Calculated properties

Crystal  Symmetry  Functional  Shear modulus [GPa]  Young's modulus [GPa]
gadolinium bismuth oxide (Gd$_{3}$BiO$_{3}$)  No. 12  r²SCAN+rVV10  45  117
Sc$_{3}$SbS  No. 15  r²SCAN+rVV10  43  109
copper gallium oxide (CuGa$_{5}$O$_{8}$)  No. 216  r2SCAN  65  174
Ca-Mg-Cu compound Ca$_{2}$MgCu$_{2}$  No. 127  r²SCAN+rVV10  21  54
Ti$_{2}$SiAs$_{3}$  No. 115  r2SCAN  75  187
CdZn$_{15}$Si$_{8}$O$_{40}$  No. 1  r2SCAN  30  83
Sc$_{2}$PTe  No. 166  r²SCAN+rVV10  59  143
cesium cerium cadmium telluride (CsCeCdTe$_{3}$)  No. 63  r²SCAN+rVV10  12  31
Pd-Ag compound Pd$_{7}$Ag$_{6}$  No. 166  r2SCAN  30  83
Ge$_{2}$Sb$_{2}$S$_{5}$  No. 164  r²SCAN+D4  17  41
cubic magnesium nitride  -  r²SCAN+rVV10  86  208
Ti4Zn3Al  Pmmm  r2SCAN  68  170
Ba8Ca7HgMo8F56  P1  r²SCAN+U  19  51
Ni-Ir compound Ni$_{5}$Ir$_{4}$  No. 139  r2SCAN  134  347
B32 LiIn  -  r2SCAN  20  51
scandium germanide (Sc$_{2}$Ge)  No. 62  r2SCAN  43  107
Mg-Zr compound Mg$_{2}$Zr  No. 12  r2SCAN  27  71
Cu$_{2}$CdGeTe$_{3}$Se  No. 8  r²SCAN+rVV10  23  60
Pd-Al compound PdAl  No. 148  r2SCAN  72  188
Tm$_{2}$(CN$_{2}$)$_{3}$ (thulium carbodiimide)  No. 12  r²SCAN+rVV10  53  139
Ga$_{2}$TeS$_{2}$  No. 109  r²SCAN+rVV10  24  57
ScMg2Zn  I4/mmm  r2SCAN  37  90
Ba-Ag-In compound Ba$_{2}$Ag$_{3}$In  No. 8  PBEsol  14  38
Rb$_{2}$Ga$_{2}$B$_{2}$P$_{4}$O$_{16}$(OH)$_{2}$  No. 1  r2SCAN  44  112